Relaxed structures from a DFT study of the aqueous equilibrium [Ti(OH)4(H2O)2] + C6H15NO3 ⇌ [Ti(C6H13NO3)(OH)2] + 4 H2O; ligand, in any protonation state: triethanolamine

They can include metastable forms and fragments. Learned potentials proposed many of the starting structures.

A dissolved species (6 C, 13 H, 1 N, 4 O and 1 Ti atoms, singlet), relaxed in B3LYP-D4 in a continuum of water:
25
pbc="F F F"
Ti 0.819 1.15 -1.052
N -0.341 -0.437 0.37
C -1.304 -1.094 -0.533
C -1.789 -0.076 -1.564
O -0.672 0.677 -2.02
C 0.721 -1.327 0.868
C 1.784 -1.483 -0.22
O 2.041 -0.209 -0.795
C -0.963 0.402 1.409
C -0.037 1.578 1.714
O 0.461 2.102 0.49
H -0.781 -1.91 -1.052
H -2.152 -1.536 0.021
H -2.266 -0.59 -2.415
H -2.534 0.611 -1.126
H 1.177 -0.855 1.749
H 0.323 -2.309 1.18
H 2.712 -1.895 0.21
H 1.444 -2.176 -1.01
H -1.189 -0.176 2.323
H -1.913 0.787 1.012
H -0.586 2.362 2.261
H 0.812 1.262 2.345
O 1.686 2.361 -2.158
H 2.545 2.784 -2.008

A dissolved species (6 C, 15 H, 1 N, 5 O and 1 Ti atoms, singlet), relaxed in B3LYP-D4 in a continuum of water:
28
pbc="F F F"
Ti 0.412 -1.522 0.384
N -0.107 0.742 0.252
C 1.156 1.388 0.671
C 2.316 0.685 -0.035
O 2.029 -0.695 -0.103
C -1.204 0.884 1.236
C -2.172 -0.279 1.024
O -1.421 -1.452 0.804
C -0.544 1.146 -1.111
C -0.021 0.214 -2.194
O -0.226 -1.152 -1.797
H 1.25 1.246 1.756
H 1.146 2.472 0.462
H 3.251 0.86 0.526
H 2.47 1.089 -1.052
H -1.71 1.861 1.148
H -0.76 0.814 2.238
H -2.819 -0.389 1.912
H -2.835 -0.094 0.159
H -0.229 2.182 -1.322
H -1.64 1.125 -1.139
H 1.055 0.322 -2.36
H -0.539 0.411 -3.144
O 0.958 -1.711 2.171
O 0.613 -3.279 -0.225
H -1.164 -1.385 -1.898
H 0.264 -1.981 2.792
H 0.471 -3.501 -1.157

A dissolved species (6 C, 15 H, 1 N, 5 O and 1 Ti atoms, singlet), relaxed in B3LYP-D4 in a continuum of water:
28
pbc="F F F"
Ti 0.744 -1.257 -0.393
N -0.49 0.646 0.227
C -1.232 0.237 1.448
C -0.573 -0.976 2.11
O -0.181 -1.899 1.114
C 0.519 1.696 0.46
C 1.743 1.069 1.131
O 1.961 -0.212 0.578
C -1.385 0.915 -0.917
C -1.833 -0.427 -1.494
O -0.713 -1.278 -1.584
H -2.251 -0.041 1.147
H -1.312 1.08 2.155
H 0.303 -0.675 2.709
H -1.293 -1.449 2.802
H 0.808 2.097 -0.52
H 0.114 2.528 1.065
H 1.596 0.984 2.222
H 2.624 1.715 0.972
H -2.25 1.54 -0.631
H -0.806 1.46 -1.675
H -2.29 -0.275 -2.488
H -2.603 -0.891 -0.847
O 1.7 -2.784 -0.866
O 1.643 -0.057 -2.107
H 1.42 -3.422 -1.538
H 1.432 -0.379 -2.997
H 2.607 0.053 -2.082

A dissolved species with 12 outer waters (6 C, 37 H, 1 N, 16 O and 1 Ti atoms, singlet), relaxed in B3LYP-D4 in a continuum of water:
61
pbc="F F F"
Ti -0.042 -1.021 -0.134
N -1.49 -2.736 0.739
C -2.124 -3.316 -0.459
C -2.383 -2.205 -1.473
O -1.262 -1.32 -1.494
C -0.592 -3.667 1.445
C 0.738 -3.728 0.696
O 1.107 -2.4 0.324
C -2.419 -2.004 1.619
C -1.662 -0.881 2.321
O -0.821 -0.218 1.374
H -1.425 -4.045 -0.892
H -3.058 -3.851 -0.211
H -2.534 -2.63 -2.479
H -3.284 -1.626 -1.212
H -0.417 -3.275 2.455
H -1.04 -4.672 1.545
H 1.521 -4.162 1.338
H 0.663 -4.346 -0.214
H -2.902 -2.674 2.353
H -3.209 -1.567 0.993
H -2.369 -0.155 2.753
H -1.033 -1.271 3.139
O 1.061 0.277 -0.779
H 1.993 0.554 -0.549
O 3.638 2.391 -2.805
H 4.022 3.28 -2.822
H 2.661 2.531 -2.75
O 5.042 -0.694 0.841
H 5.729 -0.367 1.442
H 4.278 -0.945 1.427
O 0.932 2.541 -2.32
H 0.857 1.675 -1.849
H 0.169 2.57 -2.947
O -5.138 0.54 -1.047
H -4.22 0.766 -1.329
H -5.252 1.004 -0.204
O -1.808 2.26 0.59
H -1.405 1.434 0.941
H -1.056 2.871 0.421
O 1.281 0.866 2.898
H 0.518 0.579 2.35
H 1.655 1.65 2.426
O 2.831 -1.345 2.276
H 2.337 -0.53 2.539
H 2.257 -1.75 1.588
O 3.493 1.231 -0.304
H 3.757 1.598 -1.179
H 4.178 0.587 0.002
O 2.407 2.973 1.526
H 1.681 3.384 1.005
H 2.878 2.405 0.871
O -2.538 1.19 -1.806
H -2.053 0.337 -1.792
H -2.266 1.635 -0.959
O 0.328 3.919 -0.066
H 0.179 4.865 -0.217
H 0.554 3.53 -0.953
O -1.34 2.511 -3.868
H -1.749 3.383 -3.977
H -1.857 2.069 -3.145

A dissolved species with 12 outer waters (6 C, 37 H, 1 N, 16 O and 1 Ti atoms, singlet), relaxed in B3LYP-D4 in a continuum of water:
61
pbc="F F F"
Ti -1.108 -0.5 -0.009
N -2.748 -1.66 1.351
C -3.12 -2.831 0.534
C -3.077 -2.441 -0.943
O -1.903 -1.661 -1.169
C -2.031 -1.998 2.594
C -0.567 -2.279 2.262
O -0.113 -1.286 1.344
C -3.833 -0.679 1.529
C -3.228 0.719 1.626
O -2.238 0.86 0.605
H -2.38 -3.622 0.716
H -4.113 -3.227 0.812
H -3.052 -3.339 -1.58
H -3.96 -1.844 -1.228
H -2.086 -1.131 3.266
H -2.492 -2.857 3.112
H 0.049 -2.244 3.174
H -0.442 -3.275 1.804
H -4.45 -0.906 2.417
H -4.485 -0.726 0.646
H -4.007 1.486 1.49
H -2.753 0.885 2.607
O 0.156 0.425 -0.993
H 0.742 1.096 -0.549
O -1.508 3.992 -1.929
H -1.562 4.951 -2.05
H -1.226 3.843 -0.986
O 2.319 -0.1 1.755
H 1.466 -0.583 1.647
H 2.885 -0.654 2.343
O 3.878 -0.478 -0.517
H 3.274 -0.719 -1.262
H 3.276 -0.325 0.252
O 3.81 2.198 -1.445
H 3.998 1.28 -1.147
H 3.363 2.081 -2.314
O -0.23 1.924 -3.287
H -0.62 2.749 -2.924
H -0.18 1.329 -2.503
O 4.085 -1.71 3.136
H 3.672 -2.489 3.539
H 4.551 -2.052 2.333
O 2.412 1.69 -3.798
H 1.445 1.896 -3.697
H 2.659 1.97 -4.691
O 5.323 -2.406 0.769
H 4.82 -1.771 0.197
H 5.081 -3.287 0.445
O -0.837 3.285 0.599
H 0.097 2.983 0.549
H -1.356 2.45 0.641
O -3.532 2.01 -1.65
H -3.096 1.571 -0.89
H -2.938 2.763 -1.847
O 1.728 2.213 0.351
H 2.039 1.528 0.982
H 2.473 2.334 -0.289
O 2.06 -0.848 -2.566
H 2.292 -0.088 -3.14
H 1.319 -0.493 -2.023

A dissolved species with 12 outer waters (6 C, 39 H, 1 N, 17 O and 1 Ti atoms, singlet), relaxed in B3LYP-D4 in a continuum of water:
64
pbc="F F F"
Ti 0.773 0.873 0.678
N 0.183 3.097 0.642
C 1.374 3.764 1.217
C 2.631 3.161 0.591
O 2.418 1.774 0.403
C -0.999 3.134 1.536
C -1.933 1.996 1.131
O -1.154 0.855 0.816
C -0.165 3.586 -0.719
C 0.534 2.81 -1.823
O 0.427 1.399 -1.575
H 1.371 3.558 2.296
H 1.331 4.857 1.072
H 3.493 3.329 1.259
H 2.871 3.635 -0.376
H -1.51 4.112 1.494
H -0.643 2.975 2.562
H -2.625 1.771 1.961
H -2.549 2.271 0.257
H 0.072 4.659 -0.806
H -1.247 3.476 -0.854
H 1.605 3.033 -1.88
H 0.081 3.055 -2.795
O 1.069 0.638 2.475
O 1.031 -0.836 0.021
H -0.461 1.061 -1.835
H 0.397 0.216 3.065
H 0.676 -1.197 -0.829
O -0.14 -2.076 -2.113
H 0.484 -2.165 -2.874
H -0.299 -2.979 -1.755
O 2.53 0.323 -3.111
H 1.742 0.633 -2.613
H 3.242 0.314 -2.428
O -3.859 -1.784 -0.354
H -3.356 -1.209 -0.967
H -3.367 -1.681 0.497
O -2.253 -1.369 1.873
H -1.866 -0.547 1.473
H -1.547 -2.041 1.718
O -3.433 -4.397 -0.971
H -3.769 -4.562 -1.865
H -3.624 -3.437 -0.792
O -0.735 -4.446 -0.822
H -0.384 -5.315 -1.067
H -1.725 -4.512 -0.898
O -0.723 -0.647 4.16
H -0.217 -1.488 4.246
H -1.41 -0.866 3.493
O -0.027 -2.955 1.398
H 0.427 -2.193 0.958
H -0.228 -3.588 0.67
O -1.947 -0.057 -1.669
H -1.753 0.175 -0.73
H -1.356 -0.824 -1.864
O 1.775 -2.089 -4.063
H 1.476 -1.956 -4.975
H 2.112 -1.202 -3.765
O 4.329 0.518 -1.013
H 4.514 -0.326 -0.573
H 3.651 0.964 -0.438
O 0.628 -3.097 4.042
H 1.59 -3.032 4.138
H 0.469 -3.148 3.068

A dissolved species with 12 outer waters (6 C, 39 H, 1 N, 17 O and 1 Ti atoms, singlet), relaxed in B3LYP-D4 in a continuum of water:
64
pbc="F F F"
Ti 0.343 0.508 -0.112
N 0.112 2.783 -0.017
C 1.41 3.234 0.537
C 2.533 2.484 -0.179
O 2.096 1.16 -0.421
C -1.023 2.975 0.918
C -2.116 1.984 0.53
O -1.5 0.75 0.221
C -0.185 3.359 -1.358
C 0.306 2.468 -2.491
O -0.049 1.11 -2.217
H 1.417 2.972 1.603
H 1.527 4.327 0.446
H 3.438 2.48 0.452
H 2.799 2.97 -1.133
H -1.389 4.016 0.903
H -0.661 2.749 1.929
H -2.828 1.862 1.364
H -2.689 2.338 -0.344
H 0.252 4.367 -1.442
H -1.274 3.462 -1.448
H 1.396 2.503 -2.606
H -0.147 2.79 -3.441
O 0.732 0.101 1.661
O 0.347 -1.238 -0.862
H -0.983 0.924 -2.533
H 0.001 -0.142 2.278
H 0.141 -1.339 -1.803
O -1.197 -0.837 3.445
H -0.705 -1.692 3.464
H -1.906 -1.002 2.787
O 1.251 -5.14 -0.26
H 1.868 -4.385 -0.387
H 1.192 -5.564 -1.13
O 2.596 -2.714 -0.379
H 1.776 -2.196 -0.575
H 3.311 -2.121 -0.695
O 2.576 -1.801 2.265
H 1.963 -1.044 2.08
H 2.638 -2.245 1.387
O -2.825 -1.381 1.177
H -2.309 -2.174 0.936
H -2.332 -0.62 0.765
O 0.244 -3.193 3.086
H -0.145 -3.281 2.184
H 1.125 -2.792 2.913
O 4.163 -0.479 -0.961
H 3.393 0.14 -0.838
H 4.617 -0.186 -1.764
O -0.774 -3.343 0.491
H -0.384 -2.567 0.019
H -0.215 -4.095 0.195
O -4.69 0.93 -1.748
H -5.46 1.036 -2.326
H -4.897 0.137 -1.187
O -5.189 -1.233 -0.156
H -4.338 -1.357 0.34
H -5.289 -2.036 -0.689
O 5.007 -0.434 1.737
H 4.87 -0.396 0.768
H 4.202 -0.902 2.051
O -2.432 0.608 -3.213
H -2.458 -0.298 -3.556
H -3.253 0.702 -2.661
